First-principles data

Q: What does transition-state theory on ωB97M-V//r2SCAN+rVV10 give for the reaction C3H9OSi* + H2O → C3H10OSi + OH* at a full inhibitor layer of methoxytrimethylsilane (bound by SiMe3(OMe) + H* → SiC3H9* + CH4O; 2.5 per nm²) on amorphous HfO₂ surface with an OH density of 6.7 nm⁻² (in-plane cell area 1.19 nm², pressure of the gas 10 Pa) (remark: r2SCAN+rVV10 missed its lab check on layers' densities and losses; one patch of a glass that a learned potential made)?
A: The Arrhenius activation energy of the surface reaction starting from the adsorbed state at 250 °C is 1.06 eV, the common logarithm of the forward reaction rate coefficient (per second, from the adsorbed state) at 250 °C is 2.2, the log10 kr (reverse reaction, kr in s⁻¹) at 250 °C is 9.5, the Arrhenius activation energy for product desorption into the gas phase at 250 °C is 0.56 eV, the 250 °C desorption rate constant of the gaseous product, as log10(k/s⁻¹) is 11.7 and the log10 of the reactive sticking probability at 250 °C is -5.5.